Simulation summary

We ran DFT (r2SCAN) on GaAlNAs (P3m1) (at a pressure of 9 GPa) (remark: doubtful) and found that its ρλ product along [001] is 96.16 10⁻¹⁶ Ω m².

When Cd8S6SeTe (R3m) (+2% [0001] uniaxial strain, lateral dimensions fixed) is calculated with Stillinger-Weber (force field) (remark: without LO-TO splitting), the ω_max(Γ) is 369 1/cm.